First-principles data

According to r²SCAN, a Zn atom (bonded to 4 O; 2.65 Å from the defect) at interstitial H (charge -1; as a hydroxyl; nearest metals Ga at 2.4 Å, Ga at 2.6 Å, Zn at 2.7 Å, Ga at 2.8 Å and Ga at 2.8 Å) in amorphous gallium zinc oxide with an atomic Ga:Zn ratio of 1:1 (remark: not checked against measurements; a learned potential made the glass; metals trap two of the electrons; without the cell's charged background, about 0.2 eV higher per unit of positive charge; with the core hole its sign may differ) has an initial-state contribution to the Zn 1s binding energy shift from the average over Zn atoms in the defect-free film of 0.19 eV and a defect-induced initial-state shift in the Zn 1s binding energy of the same atom of 0.08 eV.
At the r²SCAN level, a Zn atom (bonded to 4 O; 3.82 Å from the defect) at an O vacancy holding two H (charge 0; as two H on metals; the missing O was bonded to 1 In, 1 Ga and 1 Zn; nearest metals Ga at 1.7 Å, Zn at 2.1 Å, In at 2.2 Å, Zn at 3.4 Å and Ga at 3.5 Å) in amorphous 2:1:2 indium-gallium-zinc oxide (remark: not checked against measurements; a learned potential made the glass; with the core hole its sign may differ) shows an initial-state contribution to the Zn 1s binding energy shift from the average over Zn atoms in the defect-free film of -0.07 eV and a defect-induced initial-state shift in the Zn 1s binding energy of the same atom of -0.26 eV.
At the r²SCAN level, a Zn atom (bonded to 3 O and 1 H; to 4 O without the defect; 1.99 Å from the defect) at an O vacancy holding two H (charge 0; as two H on metals; the missing O was bonded to 1 Ga and 3 Zn; nearest metals Ga at 1.7 Å, Zn at 2.2 Å, Zn at 2.4 Å, Zn at 2.5 Å and Zn at 3.3 Å) in amorphous gallium zinc oxide with an atomic Ga:Zn ratio of 1:2 (remark: not checked against measurements; a learned potential made the glass; includes a lasting rearrangement of the glass; with the core hole its sign may differ) shows an initial-state contribution to the Zn 1s binding energy shift from the average over Zn atoms in the defect-free film of 0.13 eV and a defect-induced initial-state shift in the Zn 1s binding energy of the same atom of 0.70 eV.
At the r²SCAN level, a Zn atom (bonded to 4 O; 2.07 Å from the defect) at an O vacancy (charge +2; the missing O was bonded to 1 Ga and 2 Zn; nearest metals Zn at 2.1 Å, Ga at 2.1 Å, Zn at 2.9 Å, In at 2.9 Å and Ga at 3.1 Å) in amorphous InGaZnO4 cooled from the melt at 3 K/ps (remark: not checked against measurements; a learned potential made the glass; includes a lasting rearrangement of the glass; without the cell's charged background, about 0.2 eV higher per unit of positive charge; with the core hole its sign may differ) shows an initial-state contribution to the Zn 1s binding energy shift from the average over Zn atoms in the defect-free film of 0.24 eV and a defect-induced initial-state shift in the Zn 1s binding energy of the same atom of -0.03 eV.
According to r²SCAN, a Zn atom (neighbours O at 1.90, 1.97 and 2.06 Å; H at 1.63 Å; nearest metal Zn at 2.83 Å; 1.63 Å from the defect) at an O vacancy holding one H (charge +1; as H on metal; the missing O was bonded to 1 Ga and 2 Zn; nearest metals Zn at 1.7 Å, Zn at 1.9 Å, Ga at 2.4 Å, Zn at 2.8 Å and Zn at 2.8 Å) in amorphous gallium zinc oxide with an atomic Ga:Zn ratio of 1:5 (remark: not checked against measurements; a learned potential made the glass; without the cell's charged background, about 0.2 eV higher per unit of positive charge; with the core hole its sign may differ) has an initial-state contribution to the Zn 1s binding energy shift from the average over Zn atoms in the defect-free film of 0.89 eV and a defect-induced initial-state shift in the Zn 1s binding energy of the same atom of 0.85 eV.
According to r²SCAN, a Zn atom (bonded to 4 O; 2.42 Å from the defect) at interstitial H (charge +1; as a hydroxyl; nearest metals Zn at 2.4 Å, Zn at 2.4 Å, Zn at 2.5 Å, In at 2.8 Å and Ga at 2.8 Å) in amorphous In-Ga-Zn oxide (In:Ga:Zn = 1:3:6) (remark: not checked against measurements; a learned potential made the glass; includes a lasting rearrangement of the glass; without the cell's charged background, about 0.2 eV higher per unit of positive charge; with the core hole its sign may differ) has an initial-state contribution to the Zn 1s binding energy shift from the average over Zn atoms in the defect-free film of 0.32 eV and a defect-induced initial-state shift in the Zn 1s binding energy of the same atom of 0.19 eV.
According to r²SCAN, a Zn atom (bonded to 4 O; 3.07 Å from the defect) at interstitial H (charge +1; as a hydroxyl; nearest metals Ga at 2.4 Å, Ga at 2.4 Å, Ga at 2.5 Å, Ga at 2.9 Å and Zn at 3.1 Å) in amorphous Ga-Zn oxide (Ga:Zn = 5:1) (remark: not checked against measurements; a learned potential made the glass; without the cell's charged background, about 0.2 eV higher per unit of positive charge; with the core hole its sign may differ) has an initial-state contribution to the Zn 1s binding energy shift from the average over Zn atoms in the defect-free film of -0.42 eV and a defect-induced initial-state shift in the Zn 1s binding energy of the same atom of 0.07 eV.
According to r²SCAN, a Zn atom (bonded to 4 O; 3.49 Å from the defect) at an O vacancy holding two H (charge 0; as two H on metals; the missing O was bonded to 3 In and 1 Zn; nearest metals In at 1.7 Å, Zn at 2.3 Å, In at 2.4 Å, In at 2.7 Å and In at 3.6 Å) in amorphous indium zinc oxide with an atomic In:Zn ratio of 1:3 (remark: not checked against measurements; a learned potential made the glass; with the core hole its sign may differ) has an initial-state contribution to the Zn 1s binding energy shift from the average over Zn atoms in the defect-free film of 0.02 eV and a defect-induced initial-state shift in the Zn 1s binding energy of the same atom of 0.15 eV.
At the r²SCAN level, a Zn atom (bonded to 5 O; to 6 O without the defect; 3.72 Å from the defect) at interstitial H (charge -1; as a hydroxyl; nearest metals Ga at 2.5 Å, Zn at 2.5 Å, Zn at 2.5 Å, Zn at 2.6 Å and Ga at 2.7 Å) in amorphous gallium zinc oxide with an atomic Ga:Zn ratio of 2:1 (remark: not checked against measurements; a learned potential made the glass; metals trap two of the electrons; includes a lasting rearrangement of the glass; without the cell's charged background, about 0.2 eV higher per unit of positive charge; with the core hole its sign may differ) shows an initial-state contribution to the Zn 1s binding energy shift from the average over Zn atoms in the defect-free film of -0.42 eV and a defect-induced initial-state shift in the Zn 1s binding energy of the same atom of -0.02 eV.
According to r²SCAN, a Zn atom (neighbours O at 1.90, 1.91 and 1.96 Å; H at 1.71 Å; nearest metal Zn at 2.88 Å; 1.71 Å from the defect) at an O vacancy holding one H (charge -1; as H on metal; the missing O was bonded to 3 In and 2 Zn; nearest metals In at 1.8 Å, Zn at 2.1 Å, In at 2.3 Å, In at 2.8 Å and Zn at 2.9 Å) in amorphous indium zinc oxide with an atomic In:Zn ratio of 1:2 (remark: not checked against measurements; a learned potential made the glass; it may ionize in a larger cell; metals trap two of the electrons, and in HSE06 such forms are almost never as stable as charge +1; without the cell's charged background, about 0.2 eV higher per unit of positive charge; with the core hole its sign may differ) has an initial-state contribution to the Zn 1s binding energy shift from the average over Zn atoms in the defect-free film of 0.65 eV and a defect-induced initial-state shift in the Zn 1s binding energy of the same atom of 0.60 eV.
At the r²SCAN level, a Zn atom (neighbours O at 1.92, 1.92 and 1.93 Å; H at 1.67 Å; nearest metal Zn at 2.62 Å; 1.67 Å from the defect) at an O vacancy holding two H (charge +2; as one H on metal and a hydroxyl; the missing O was bonded to 1 In, 1 Ga and 2 Zn; nearest metals Zn at 1.9 Å, Zn at 2.0 Å, Ga at 2.2 Å, In at 2.4 Å and Ga at 3.5 Å) in amorphous 1:4:1 indium-gallium-zinc oxide (remark: not checked against measurements; a learned potential made the glass; the structure isn't a minimum in HSE06; without the cell's charged background, about 0.2 eV higher per unit of positive charge; with the core hole its sign may differ) shows an initial-state contribution to the Zn 1s binding energy shift from the average over Zn atoms in the defect-free film of 0.81 eV and a defect-induced initial-state shift in the Zn 1s binding energy of the same atom of 0.82 eV.
According to r²SCAN, a Zn atom (bonded to 4 O; 2.82 Å from the defect) at interstitial H (charge -1; as a hydroxyl; nearest metals Zn at 2.4 Å, Zn at 2.4 Å, Zn at 2.4 Å, Ga at 2.6 Å and In at 2.7 Å) in amorphous In-Ga-Zn oxide (In:Ga:Zn = 1:3:2) (remark: not checked against measurements; a learned potential made the glass; metals trap two of the electrons, and in HSE06 such forms are almost never as stable as charge +1; includes a lasting rearrangement of the glass; without the cell's charged background, about 0.2 eV higher per unit of positive charge; with the core hole its sign may differ) has an initial-state contribution to the Zn 1s binding energy shift from the average over Zn atoms in the defect-free film of 0.05 eV and a defect-induced initial-state shift in the Zn 1s binding energy of the same atom of -0.61 eV.
According to r²SCAN, a Zn atom (neighbours O at 2.11, 2.11, 2.16 and 2.37 Å; H at 1.59 Å; nearest metal Zn at 2.75 Å; 1.59 Å from the defect) at interstitial H (charge -1; as H on metal; nearest metals Zn at 1.6 Å, Zn at 2.2 Å, Zn at 2.7 Å, In at 2.8 Å and Zn at 3.0 Å) in amorphous In-Zn oxide (In:Zn = 2:1) (remark: not checked against measurements; a learned potential made the glass; usually not the lowest form at this charge; includes a lasting rearrangement of the glass; without the cell's charged background, about 0.2 eV higher per unit of positive charge; with the core hole its sign may differ) has an initial-state contribution to the Zn 1s binding energy shift from the average over Zn atoms in the defect-free film of 0.78 eV and a defect-induced initial-state shift in the Zn 1s binding energy of the same atom of 0.14 eV.
At the r²SCAN level, a Zn atom (bonded to 4 O; to 3 O without the defect; 2.59 Å from the defect) at an O vacancy holding two H (charge +2; as one H on metal and a hydroxyl; the missing O was bonded to 1 In, 1 Ga and 2 Zn; nearest metals Ga at 1.9 Å, Zn at 2.0 Å, In at 2.6 Å, Ga at 3.3 Å and Zn at 3.5 Å) in amorphous 1:1:4 indium-gallium-zinc oxide (remark: not checked against measurements; a learned potential made the glass; the structure isn't a minimum in HSE06; without the cell's charged background, about 0.2 eV higher per unit of positive charge; with the core hole its sign may differ) shows an initial-state contribution to the Zn 1s binding energy shift from the average over Zn atoms in the defect-free film of 0.50 eV and a defect-induced initial-state shift in the Zn 1s binding energy of the same atom of 0.06 eV.
According to r²SCAN, a Zn atom (bonded to 4 O; 3.72 Å from the defect) at an O vacancy (charge +2; the missing O was bonded to 1 In and 2 Zn; nearest metals Zn at 2.0 Å, Zn at 2.4 Å, In at 2.7 Å, Ga at 3.1 Å and Ga at 3.5 Å) in amorphous 1:1:2 indium-gallium-zinc oxide (remark: not checked against measurements; a learned potential made the glass; without the cell's charged background, about 0.2 eV higher per unit of positive charge; with the core hole its sign may differ) has an initial-state contribution to the Zn 1s binding energy shift from the average over Zn atoms in the defect-free film of -0.32 eV and a defect-induced initial-state shift in the Zn 1s binding energy of the same atom of -0.61 eV.
According to r²SCAN, a Zn atom (bonded to 4 O; 3.12 Å from the defect) at an O vacancy (charge +2; the missing O was bonded to 2 In and 1 Zn; nearest metals Zn at 2.1 Å, In at 2.4 Å, In at 2.8 Å, Zn at 3.1 Å and Zn at 3.1 Å) in amorphous 2:1:3 indium-gallium-zinc oxide (remark: not checked against measurements; a learned potential made the glass; includes a lasting rearrangement of the glass; without the cell's charged background, about 0.2 eV higher per unit of positive charge; with the core hole its sign may differ) has an initial-state contribution to the Zn 1s binding energy shift from the average over Zn atoms in the defect-free film of 0.12 eV and a defect-induced initial-state shift in the Zn 1s binding energy of the same atom of 0.41 eV.
According to r²SCAN, a Zn atom (bonded to 4 O and 1 H; to 5 O without the defect; 2.24 Å from the defect) at an O vacancy with one H 2.0 Å away (charge -1; as H on metal; the missing O was bonded to 3 In and 1 Ga; the metals nearest to the vacant site are Ga at 1.8 Å, In at 1.8 Å, In at 2.2 Å, In at 2.4 Å and Ga at 3.8 Å) in amorphous 3:2:1 indium-gallium-zinc oxide (remark: not checked against measurements; a learned potential made the glass; it may ionize in a larger cell; metals trap two of the electrons, and in HSE06 such forms are almost never as stable as charge +1; without the cell's charged background, about 0.2 eV higher per unit of positive charge; with the core hole its sign may differ) has an initial-state contribution to the Zn 1s binding energy shift from the average over Zn atoms in the defect-free film of -0.01 eV and a defect-induced initial-state shift in the Zn 1s binding energy of the same atom of 0.07 eV.
According to r²SCAN, a Zn atom (bonded to 4 O; 2.32 Å from the defect) at an O vacancy holding two H (charge 0; as two H on metals; the missing O was bonded to 1 In and 2 Ga; nearest metals Ga at 2.0 Å, Ga at 2.2 Å, In at 2.7 Å, In at 3.4 Å and In at 3.6 Å) in amorphous In-Ga-Zn oxide (In:Ga:Zn = 3:1:1) (remark: not checked against measurements; a learned potential made the glass; with the core hole its sign may differ) has an initial-state contribution to the Zn 1s binding energy shift from the average over Zn atoms in the defect-free film of -0.01 eV and a defect-induced initial-state shift in the Zn 1s binding energy of the same atom of 0.25 eV.
According to r²SCAN, a Zn atom (bonded to 4 O; 2.48 Å from the defect) at an O vacancy holding two H (charge +2; as one H on metal and a hydroxyl; the missing O was bonded to 4 In; nearest metals In at 2.1 Å, In at 2.3 Å, In at 2.3 Å, In at 2.6 Å and Ga at 3.5 Å) in amorphous 3:1:2 indium-gallium-zinc oxide (remark: not checked against measurements; a learned potential made the glass; without the cell's charged background, about 0.2 eV higher per unit of positive charge; with the core hole its sign may differ) has an initial-state contribution to the Zn 1s binding energy shift from the average over Zn atoms in the defect-free film of -0.07 eV and a defect-induced initial-state shift in the Zn 1s binding energy of the same atom of 0.31 eV.
At the r²SCAN level, a Zn atom (bonded to 4 O; 2.07 Å from the defect) at an O vacancy (charge 0; the missing O was bonded to 4 Zn; nearest metals Zn at 1.6 Å, Zn at 1.6 Å, Zn at 1.7 Å, Zn at 2.1 Å and Ga at 3.5 Å) in amorphous In-Ga-Zn oxide (In:Ga:Zn = 5:1:6) (remark: not checked against measurements; a learned potential made the glass; with the core hole its sign may differ) shows an initial-state contribution to the Zn 1s binding energy shift from the average over Zn atoms in the defect-free film of 0.18 eV and a defect-induced initial-state shift in the Zn 1s binding energy of the same atom of 0.48 eV.
At the r²SCAN level, a Zn atom (neighbours O at 1.98, 1.98 and 2.05 Å; H at 1.74 Å; nearest metal Zn at 2.89 Å; 1.74 Å from the defect) at an O vacancy holding one H (charge -1; as H on metal; the missing O was bonded to 1 In and 3 Zn; nearest metals Zn at 1.9 Å, Zn at 2.0 Å, Zn at 2.1 Å, In at 2.6 Å and Zn at 3.1 Å) in amorphous indium zinc oxide with an atomic In:Zn ratio of 1:5 (remark: not checked against measurements; a learned potential made the glass; metals trap two of the electrons, and in HSE06 such forms are almost never as stable as charge +1; without the cell's charged background, about 0.2 eV higher per unit of positive charge; with the core hole its sign may differ) shows an initial-state contribution to the Zn 1s binding energy shift from the average over Zn atoms in the defect-free film of 0.70 eV and a defect-induced initial-state shift in the Zn 1s binding energy of the same atom of 0.56 eV.
At the r²SCAN level, a Zn atom (bonded to 4 O; 2.62 Å from the defect) at interstitial H (charge +1; as a hydroxyl; nearest metals Zn at 2.5 Å, Zn at 2.6 Å, Zn at 2.6 Å, In at 2.6 Å and In at 2.8 Å) in amorphous indium zinc oxide with an atomic In:Zn ratio of 1:1 (remark: not checked against measurements; a learned potential made the glass; without the cell's charged background, about 0.2 eV higher per unit of positive charge; with the core hole its sign may differ) shows an initial-state contribution to the Zn 1s binding energy shift from the average over Zn atoms in the defect-free film of -0.09 eV and a defect-induced initial-state shift in the Zn 1s binding energy of the same atom of 0.26 eV.
At the r²SCAN level, a Zn atom (bonded to 4 O; 3.76 Å from the defect) at an O vacancy holding one H (charge +1; as H on metal; the missing O was bonded to 3 In; nearest metals In at 2.1 Å, In at 2.2 Å, In at 2.2 Å, In at 3.0 Å and In at 3.5 Å) in amorphous 4:1:1 indium-gallium-zinc oxide (remark: not checked against measurements; a learned potential made the glass; without the cell's charged background, about 0.2 eV higher per unit of positive charge; with the core hole its sign may differ) shows an initial-state contribution to the Zn 1s binding energy shift from the average over Zn atoms in the defect-free film of 0.30 eV and a defect-induced initial-state shift in the Zn 1s binding energy of the same atom of 0.17 eV.